DFT results

r²SCAN gives Y₂Pd₅Ga₅ (Pmmm) an average Bader volume of Y of 16.0 Å3, an average Bader volume of Pd of 19.1 Å3 and an average Bader volume of Ga of 16.2 Å3. r²SCAN gives Sr₁₂RhPd₆ (R3̄) an average Bader volume of Sr of 25.5 Å3, an average Bader volume of Rh of 53.5 Å3 and an average Bader volume of Pd of 52.1 Å3. r²SCAN+rVV10 predicts that Ba₂ICl₃ (P4̄m2) has an average Bader volume of Ba of 27.5 Å3, an average Bader volume of I of 47.4 Å3 and an average Bader volume of Cl of 34.8 Å3. r²SCAN+rVV10 predicts that panichiite ((NH₄)₂SnCl₆) has an average Bader volume of N of 15.2 Å3, an average Bader volume of H of 2.9 Å3, an average Bader volume of Sn of 12.2 Å3 and an average Bader volume of Cl of 29.7 Å3. r²SCAN predicts that Y2Co3Si5 (Ibam) has an average Bader volume of Y of 13.9 Å3, an average Bader volume of Co of 14.3 Å3 and an average Bader volume of Si of 15.2 Å3. r²SCAN+U predicts that Ta₃W(PO₄)₆ (R3) has an average Bader volume of Ta of 8.9 Å3, an average Bader volume of W of 13.4 Å3, an average Bader volume of P of 2.8 Å3 and an average Bader volume of O of 16.4 Å3. r²SCAN+rVV10 gives Fr₃HI₂ (P3̄m1) an average Bader volume of Fr of 47.8 Å3, an average Bader volume of H of 24.0 Å3 and an average Bader volume of I of 62.1 Å3. r²SCAN gives Ca2Pd2Cu (Fdd2) an average Bader volume of Ca of 14.5 Å3, an average Bader volume of Pd of 26.7 Å3 and an average Bader volume of Cu of 20.8 Å3. r²SCAN gives MoMn₅Co₆ (Immm) an average Bader volume of Mo of 13.8 Å3, an average Bader volume of Mn of 10.9 Å3 and an average Bader volume of Co of 12.6 Å3. r²SCAN+U gives TlNiAu₂O₆ (C2/c) an average Bader volume of Tl of 15.8 Å3, an average Bader volume of Ni of 8.6 Å3, an average Bader volume of Au of 16.3 Å3 and an average Bader volume of O of 11.1 Å3. r²SCAN gives Mg₃AgZn (Cmcm) an average Bader volume of Mg of 9.6 Å3, an average Bader volume of Ag of 34.8 Å3 and an average Bader volume of Zn of 29.8 Å3. r²SCAN+U predicts that HgMnTeO6 (P312) has an average Bader volume of Hg of 17.9 Å3, an average Bader volume of Mn of 6.7 Å3, an average Bader volume of Te of 8.6 Å3 and an average Bader volume of O of 13.0 Å3.